Simulation summary

compound  space group  case  functional  result  lab value
GaB4P5  Cm  neutral P-on-B antisite (site 4 of 4), 30-atom cell, from the pure elements  MACE-MPA-0 (machine-learned potential)  E<sub>form</sub> 1.64 eV  -
hexagonal GeO<sub>2</sub>  -  (0001) face, 5.6 Å thick film  PBE+D3(BJ)  calculated band gap 2.23 eV  bulk GeO2 (hexagonal, quartz type, P3121): band gap = 6.6 eV
wurtzite CdS  -  (11-20) face, 8.3 Å thick film  PBEsol+D3  γ<sub>surf</sub> 0.62 J m-2  -
AlN  Fm-3m  (001) face, 4.0 Å thick film  HSE06@PBE  ionization energy 5.77 eV  AlN (P63mc): ionisation energy = 9.5 eV (air-exposed epitaxial film, unchanged after sputter and anneal, synchrotron ARUPS)